Crystal & Space group & Theory & Result \\
\hline
Cs$_{3}$Pb$_{2}$C$_{3}$O$_{9}$I & No. 12 & r²SCAN & average volume of cesium atoms by Bader partitioning 37.4 Å^3; average volume of lead atoms by Bader partitioning 27.1 Å^3; average volume of carbon atoms by Bader partitioning 3.5 Å^3; average volume of oxygen atoms by Bader partitioning 16.5 Å^3; average volume of iodine atoms by Bader partitioning 57.5 Å^3 \\
Co$_{2}$LaSbAs & No. 129 & r²SCAN & abs(C$_{Q}$) for Sb 29.6 MHz; highest Sb NQR frequency 8.63 MHz; electric field gradient (EFG) V$_{zz}$ at arsenic nuclei -7.31 ×10²¹ V/m²; η of the EFG at As 0.39; abs(C$_{Q}$) for As 55.0 MHz; highest As NQR frequency 28.2 MHz \\
Cu$_{3}$Si & No. 139 & r²SCAN & elastic shear modulus 64.7 GPa; modulus of elasticity 171 GPa; Poisson's ratio ν 0.32; mass density 7.82 g/cm3; incompressibility K 162 GPa; universal anisotropic index 0.57 \\
RbNaMnS3 & P-1 & HSE06 & calculated band gap in one spin channel 3.09 eV \\
Bi$_{2}$TmO$_{4}$I & No. 123 & r²SCAN & average QTAIM charge of Tm 2.27 e; average QTAIM charge of Bi 1.83 e; average QTAIM charge of O -1.32 e; average QTAIM charge of I -0.65 e \\
C12H14I2N2 & P21/c & r²SCAN+rVV10 & m$_{h}$* along b 2.4 m0; effective mass of holes in the c direction 5.9 m0 \\
AuPdCaBa & No. 160 & r²SCAN & bandwidth of hyperbolic dispersion 0.00 eV; ⟨ε$_{2}$^inter⟩ (800–2500 nm) 20 \\
Ca$_{3}$RhC$_{3}$N$_{3}$ & No. 176 & r²SCAN shifted to the HSE06 gap & n$_{o}$(589 nm) 3.81; refractive index for 589 nm light polarised parallel to the c-axis 2.34 \\